{"compound": "Fe5Co4Ni", "space_group": "P4/mmm", "system": "-1% biaxial strain parallel to (001)", "method": "EAM (force field)", "E_strained − E_unstrained [meV/atom]": 0.788, "direction-averaged in-plane stress σip (positive for tension) [GPa]": -1.066}